Computed values

C1 O1 Zr2 in P4/mmm by r2SCAN meta-GGA (remark: doubtful: the cell and its end members may not have kept one structure) -> energy of mixing from ZrC and ZrO in the Fm-3m structure -143.8 meV/atom